DFT results

## Li2SrSnSe4 (I-42m), neutral Li interstitial, 32-atom cell, from the pure elements
DFT (PBEsol) results
formation energy: -0.11 eV

## Ga5Al2As6Sb (Cm), neutral gallium antisite on the aluminum site (Ga(Al)) (next to 4 As), 42-atom cell, from the pure elements
hybrid DFT (HSE06) results
formation energy: 0.33 eV